First-principles data

Y4TeSe3 (Pm-3m); r2SCAN+rVV10; perceptual lightness L* 76; CIELAB a* 7; colour coordinate b* 50; C*<sub>ab</sub> 50
Rh<sub>2</sub>Sc<sub>3</sub>Ge<sub>4</sub> (C2/m); r²SCAN; perceptual lightness L* 76; CIELAB a* 0.00; colour coordinate b* 1; C*<sub>ab</sub> 1
Ca2PtIn6 (P-3m1); r²SCAN; perceptual lightness L* 83; CIELAB a* 5; colour coordinate b* 5; C*<sub>ab</sub> 7
NiCaO<sub>3</sub> (R-3c); r2SCAN+U; perceptual lightness L* 68; CIELAB a* -1; colour coordinate b* -6; C*<sub>ab</sub> 6
WTa<sub>5</sub> (P4/mmm); r²SCAN; perceptual lightness L* 72; CIELAB a* 2; colour coordinate b* -1; C*<sub>ab</sub> 3
Y2MgPt4Ge3 (P-4m2); r²SCAN; perceptual lightness L* 71; CIELAB a* 1; colour coordinate b* 5; C*<sub>ab</sub> 5
Ni<sub>2</sub>YLa<sub>2</sub>B<sub>2</sub>N<sub>3</sub> (I4/mmm); r²SCAN; perceptual lightness L* 63; CIELAB a* 3; colour coordinate b* -1; C*<sub>ab</sub> 3
Cu<sub>2</sub>IrY<sub>2</sub> (C2/c); r²SCAN; perceptual lightness L* 77; CIELAB a* 0.00; colour coordinate b* -1; C*<sub>ab</sub> 1
Ag<sub>2</sub>Mg<sub>9</sub>Y<sub>3</sub> (Immm); r²SCAN; perceptual lightness L* 80; CIELAB a* 1; colour coordinate b* 0.00; C*<sub>ab</sub> 1
MnVB<sub>4</sub> (P6/mmm); r²SCAN; perceptual lightness L* 77; CIELAB a* 1; colour coordinate b* 0.00; C*<sub>ab</sub> 1
TaCuS<sub>2</sub> (P6<sub>3</sub>/mmc); r²SCAN; perceptual lightness L* 70; CIELAB a* -4; colour coordinate b* 17; C*<sub>ab</sub> 17
Fe<sub>5</sub>Si<sub>3</sub> (Im-3m); r²SCAN; perceptual lightness L* 79; CIELAB a* 3; colour coordinate b* 2; C*<sub>ab</sub> 3
AuCuZr (P-6m2); r²SCAN; perceptual lightness L* 81; CIELAB a* 0.00; colour coordinate b* 3; C*<sub>ab</sub> 3
PtCaSi (P2<sub>1</sub>3); r²SCAN; perceptual lightness L* 78; CIELAB a* 3; colour coordinate b* 2; C*<sub>ab</sub> 4
ZnTa<sub>4</sub>SiC<sub>2</sub> (P-6m2); r²SCAN; perceptual lightness L* 76; CIELAB a* 1; colour coordinate b* 1; C*<sub>ab</sub> 2
IrCaGe<sub>2</sub> (Immm); r²SCAN; perceptual lightness L* 73; CIELAB a* 1; colour coordinate b* 7; C*<sub>ab</sub> 7
Mo<sub>4</sub>W<sub>5</sub> (C2/m); r²SCAN; perceptual lightness L* 80; CIELAB a* 0.00; colour coordinate b* 2; C*<sub>ab</sub> 2
Pt<sub>3</sub>MgCa<sub>2</sub>Ge<sub>4</sub> (P-4m2); r²SCAN; perceptual lightness L* 78; CIELAB a* 0.00; colour coordinate b* 20; C*<sub>ab</sub> 20
ZnPt<sub>5</sub>Te (P4/mmm); r²SCAN; perceptual lightness L* 87; CIELAB a* -2; colour coordinate b* 8; C*<sub>ab</sub> 8
Ca3IrZn3 (C2/m); r²SCAN; perceptual lightness L* 79; CIELAB a* 1; colour coordinate b* 1; C*<sub>ab</sub> 2
Zn<sub>4</sub>AgPt<sub>3</sub>Ca<sub>2</sub> (P-4m2); r²SCAN; perceptual lightness L* 84; CIELAB a* -3; colour coordinate b* 8; C*<sub>ab</sub> 9
In<sub>5</sub>Y<sub>4</sub>Sr (P4/mmm); r²SCAN; perceptual lightness L* 82; CIELAB a* 0.00; colour coordinate b* -2; C*<sub>ab</sub> 2
Nb3B2 (P4/mbm); r²SCAN; perceptual lightness L* 78; CIELAB a* 0.00; colour coordinate b* 1; C*<sub>ab</sub> 1
Ru<sub>3</sub>MnTi<sub>4</sub> (P4/mmm); r²SCAN; perceptual lightness L* 80; CIELAB a* 1; colour coordinate b* 0.00; C*<sub>ab</sub> 1